First-principles data

According to DD-PBE0 on HSE06 geometries, Hf on Al's site next to Li on Al's site in wurtzite AlN (space group P63mc) (charge +1, spin 1, about Cs symmetry, nucleus: Hf with 5 N at 1.99 to 2.82 Å, part of the defect, 4.43 Å from the atom with the most spin) has an atomic spin population (Voronoi partitioning) of 0.003 electrons. According to DFT-HSE06, a Fe-on-La substitution in hexagonal La2O3 (space group P-3m1) (charge 0, spin 5/2, about C3v symmetry, nucleus: La with 7 O at 2.37 to 2.77 Å, 3.93 Å from the atom with the most spin, mean of 6 alike) has an atomic spin population (Voronoi partitioning) of 0.004 electrons, a spin-up minus spin-down p occupation in the atom's PAW sphere of 0.001 electrons, a d-orbital spin population in the atom's PAW sphere of 0.002 electrons and a f-orbital spin population in the atom's PAW sphere of 0.001 electrons. According to r²SCAN on HSE06 geometries, a vanadium-on-Hf substitution in monoclinic HfO2 (space group P21/c) (charge -1, spin 1, about C1 symmetry, nucleus: Hf with 7 O at 2.07 to 2.26 Å, 3.39 Å from the atom with the most spin, mean of 2 alike) has an atomic spin population (Voronoi partitioning) of 0.002 electrons. At the DD-PBE0 on HSE06 geometries level, a complex of an Al-on-Hf substitution and a W-on-Hf substitution in ordered Hf0.5Zr0.5O2 (space group Pc) (polar orthorhombic phase, Hf and Zr in alternate (001) planes, charge -1, spin 1, about C1 symmetry, nucleus: Hf with 7 O at 2.05 to 2.26 Å, 3.54 Å from the atom with the most spin) shows an atomic spin population (Voronoi partitioning) of 0.003 electrons. According to r²SCAN on HSE06 geometries, vanadium (V, which isn't a vacancy) on Hf's site in HfSiO4 (space group I41/amd) (charge 0, spin 1/2, about D2d symmetry, nucleus: Si with 4 O at 1.63 Å, 2.94 Å from the atom with the most spin, mean of 2 alike) has an atomic spin population (Voronoi partitioning) of 0.000 electrons. According to DFT-HSE06, a Cu-on-Y substitution in cubic Y2O3 (space group Ia-3) (charge +2, spin 1, on the Y site with 6 O at a mean 2.28 Å, about C1 symmetry, nucleus: Cu with 4 O at 1.85 to 1.90 Å, part of the defect, 3.05 Å from the atom with the most spin) (remark: a lower, rearranged state exists) has an atomic spin population (Voronoi partitioning) of -0.003 electrons, a spin-up minus spin-down p occupation in the atom's PAW sphere of -0.001 electrons and a d-orbital spin population in the atom's PAW sphere of 0.002 electrons. At the DD-PBE0 on HSE06 geometries level, a complex of an Al-on-Si substitution and a F-on-C substitution in 4H-SiC (space group P63mc) (4H polytype, charge +1, spin 1/2, on the hexagonal site of Si and the quasi-cubic site of C, about Cs symmetry, nucleus: Si with 4 C at 1.87 to 1.91 Å, 2.89 Å from the atom with the most spin, mean of 2 alike) (remark: this charge is never the stable one) shows an atomic spin population (Voronoi partitioning) of 0.015 electrons. According to DFT-HSE06, an Ir-on-Si substitution in β-Si3N4 (space group P63/m) (charge 0, spin 1/2, about Cs symmetry, nucleus: Si with 4 N at 1.71 to 1.76 Å, 2.97 Å from the atom with the most spin, mean of 2 alike) has an atomic spin population (Voronoi partitioning) of 0.005 electrons, a s-orbital spin population in the atom's PAW sphere of 0.002 electrons, a spin-up minus spin-down p occupation in the atom's PAW sphere of 0.001 electrons and a d-orbital spin population in the atom's PAW sphere of 0.001 electrons. According to PBEsol on HSE06 geometries, a complex of a La-on-Zr substitution and an interstitial H atom in zircon (ZrSiO4) (charge +2, spin 1, about C1 symmetry, nucleus: La with 8 O at 2.32 to 2.48 Å and 1 H at 2.67 Å, part of the defect, 4.73 Å from the atom with the most spin) (remark: the defect's images may have set the spin's place) has an atomic spin population (Voronoi partitioning) of 0.018 electrons. At the DD-PBE0 on HSE06 geometries level, a complex of a substitutional Bi impurity and a substitutional C impurity in diamond cubic Si (space group Fd-3m) (charge 0, spin 1/2, about C3v symmetry, nucleus: Si with 4 Si at 2.33 to 2.36 Å, 6.46 Å from the atom with the most spin, mean of 3 alike) shows an atomic spin population (Voronoi partitioning) of 0.016 electrons. According to r²SCAN on HSE06 geometries, La on Zr's site next to N on O's site in monoclinic ZrO2 (space group P21/c) (charge +3, spin 1/2, on the O site with 3 Zr at a mean 2.09 Å, about C1 symmetry, nucleus: Zr with 7 O at 2.02 to 2.30 Å and 1 N at 2.58 Å, 2.58 Å from the atom with the most spin) has an atomic spin population (Voronoi partitioning) of 0.003 electrons. At the DFT-HSE06 level, Y on Ti's site in anatase TiO2 (space group I41/amd) (charge 0, spin 1/2, about C2v symmetry, nucleus: Y with 6 O at 2.12 to 2.33 Å, part of the defect, 2.33 Å from the atom with the most spin) (remark: a lower, rearranged state exists) shows an atomic spin population (Voronoi partitioning) of -0.001 electrons, a s-orbital spin population in the atom's PAW sphere of -0.001 electrons, a spin-up minus spin-down p occupation in the atom's PAW sphere of -0.002 electrons and a d-orbital spin population in the atom's PAW sphere of -0.003 electrons. According to r²SCAN on HSE06 geometries, a complex of a Si-on-Al substitution and a Si-on-Al substitution in theta-Al2O3 (charge -1, spin 1/2, on the Al site with 4 O at a mean 1.77 Å and the Al site with 6 O at a mean 1.93 Å, about Cs symmetry, nucleus: Si with 3 O at 1.67 to 1.70 Å and 1 Si at 2.23 Å, part of the defect and with the most spin) (remark: this charge is never the stable one) has an atomic spin population (Voronoi partitioning) of 0.224 electrons. At the DFT-HSE06 level, a Ga-on-P substitution in zinc-blende InP (charge 0, spin 1, about C3v symmetry, nucleus: In with 4 P at 2.55 to 2.56 Å, 6.55 Å from the atom with the most spin, mean of 3 alike) (remark: the ground state is unsure) shows an atomic spin population (Voronoi partitioning) of 0.007 electrons, a s-orbital spin population in the atom's PAW sphere of 0.001 electrons, a spin-up minus spin-down p occupation in the atom's PAW sphere of 0.006 electrons and a d-orbital spin population in the atom's PAW sphere of 0.002 electrons. At the PBEsol on HSE06 geometries level, Mn on Si's site in zinc-blende SiGe (space group F-43m) (an ordered alloy, charge 0, spin 3/2, about C3v symmetry, nucleus: Si with 4 Ge at 2.37 to 2.40 Å, 4.01 Å from the atom with the most spin, mean of 3 alike) (remark: may be spin-contaminated; sensitive to the k-mesh) shows an atomic spin population (Voronoi partitioning) of 0.013 electrons. At the DD-PBE0 on HSE06 geometries level, a complex of a Fe-on-Ga substitution and a Li-on-Ga substitution in beta-Ga2O3 (charge +1, spin 3, on the Ga site with 4 O at a mean 1.84 Å and the Ga site with 6 O at a mean 2.00 Å, about C1 symmetry, nucleus: Ga with 4 O at 1.82 to 1.90 Å, 5.42 Å from the atom with the most spin) shows an atomic spin population (Voronoi partitioning) of -0.006 electrons. At the r²SCAN on HSE06 geometries level, a complex of an Al-on-In substitution and a Mo-on-In substitution in bixbyite In2O3 (space group Ia-3) (charge +2, spin 1/2, on the In site with 6 O at a mean 2.18 Å and the In site with 6 O at a mean 2.19 Å, about C1 symmetry, nucleus: Mo with 6 O at 1.81 to 2.24 Å, part of the defect and with the most spin) shows an atomic spin population (Voronoi partitioning) of 0.805 electrons. According to PBEsol on HSE06 geometries, N on O's site next to N on O's site in rutile SnO2 (space group P42/mnm) (charge 0, spin 1, about C2h symmetry, nucleus: Sn with 5 O at 2.03 to 2.08 Å and 1 N at 2.10 Å, 2.1 Å from the atom with the most spin, mean of 2 alike) has an atomic spin population (Voronoi partitioning) of -0.004 electrons. According to r²SCAN on HSE06 geometries, a substitutional Au impurity in cubic diamond (C) (charge -1, spin 1, about C3v symmetry, nucleus: C with 4 C at 1.52 to 1.55 Å, 3.94 Å from the atom with the most spin, mean of 6 alike) has an atomic spin population (Voronoi partitioning) of 0.031 electrons. At the r²SCAN on HSE06 geometries level, a complex of a N-on-P substitution and a P vacancy in zinc-blende GaP (space group F-43m) (charge 0, spin 1/2, about C1 symmetry, nucleus: P with 4 Ga at 2.35 to 2.45 Å, 2.45 Å from the atom with the most spin) (remark: this charge is never the stable one) shows an atomic spin population (Voronoi partitioning) of 0.063 electrons. At the PBEsol on HSE06 geometries level, a complex of a Li-on-Mg substitution and a Sc-on-Mg substitution in rock-salt MgO (charge +1, spin 1/2, about Cs symmetry, nucleus: Sc with 6 O at 2.06 to 2.13 Å, part of the defect, 3.6 Å from the atom with the most spin) (remark: HSE06, which gave the structure, may spread the hole too far) shows an atomic spin population (Voronoi partitioning) of -0.001 electrons. According to DFT-HSE06, a Re-on-Si substitution in alpha-quartz SiO2 (space group P3221) (charge +1, spin 1, about C2 symmetry, nucleus: Re with 4 O at 1.82 to 1.83 Å, part of the defect and with the most spin) has an atomic spin population (Voronoi partitioning) of 1.361 electrons, a s-orbital spin population in the atom's PAW sphere of 0.013 electrons, a spin-up minus spin-down p occupation in the atom's PAW sphere of -0.003 electrons and a d-orbital spin population in the atom's PAW sphere of 1.407 electrons. At the PBEsol on HSE06 geometries level, a complex of an Al-on-Ga substitution and a F-on-N substitution in wurtzite GaN (space group P63mc) (charge +1, spin 1/2, about Cs symmetry, nucleus: Ga with 4 N at 1.94 to 1.95 Å, 3.13 Å from the atom with the most spin, mean of 2 alike) (remark: this charge is never the stable one) shows an atomic spin population (Voronoi partitioning) of 0.008 electrons. According to PBEsol on HSE06 geometries, a complex of a Be-on-Ga substitution and an O-on-As substitution in ZB GaAs (charge -1, spin 1/2, about Cs symmetry, nucleus: Ga with 4 As at 2.45 to 2.46 Å, 4.05 Å from the atom with the most spin, mean of 2 alike) (remark: this charge is never the stable one) has an atomic spin population (Voronoi partitioning) of 0.024 electrons. At the DD-PBE0 on HSE06 geometries level, Cr on Ti's site in tetragonal SrTiO3 (space group I4/mcm) (charge 0, spin 1, about C1 symmetry, nucleus: Cr with 6 O at 1.80 to 2.01 Å, part of the defect and with the most spin) (remark: some of the distortion may be the host's own) shows an atomic spin population (Voronoi partitioning) of 1.895 electrons.